Sr2Zn3Al (Cm, #8) by r²SCAN => width of the hyperbolic frequency range 0.00 eV, average imaginary part of the interband relative permittivity (800–2500 nm) 38